With r²SCAN, we obtain for Ba6MgZn2In3 (space group Immm) (remark: doubtful: the k-mesh, or the interpolation on it, may be too coarse) a unit-cell edge length a of 5.940 Å, a unit-cell edge length b of 8.503 Å and a lattice parameter c of 17.84 Å.
With r²SCAN, we obtain for TaWNbC3 (space group P3m1) a D(E) averaged from about 0.2 eV below to about 0.2 eV above E_F of 0.392 states/eV per atom.
With r²SCAN, we obtain for Hf5Te4 (space group I4/m) a V/N of 24 Å³/atom.
With PBEsol, we obtain for MgTi3Ru4 (space group R-3m) an E_form of -0.5 eV per atom.
Calculations on HfSn2SSe5 (space group P3m1) with rev-vdW-DF2 yield a calculated minimum direct band gap of 0.782 eV.
Calculations on Ge5Si10C (space group P3m1) with MACE-MPA-0 (machine-learned potential) yield a shear modulus (VRH average) of 43.16 GPa, a Young's modulus E in the Hill approximation of 108.5 GPa, an elastic stiffness constant C11 of 135.4 GPa, an elastic stiffness constant C12 of 53.03 GPa, an elastic stiffness constant C13 of 32.15 GPa and an elastic stiffness constant C33 of 165.0 GPa.
Calculations on SrMgO2 (space group Cmcm) with PBEsol yield a m_h* (harmonic average over directions) of 1.149 mₑ.
With r²SCAN, we obtain for MnAgIn2Te4 (space group I-42m) a magnetic moment per atom of 0.5 μB/atom.